When zinc-blende CuCl (structure from r2SCAN relaxation) is calculated with B3LYP, the calculated bandgap energy is 2.71 eV. In experiments on it, the band gap is 3.42 eV (single crystal, direct).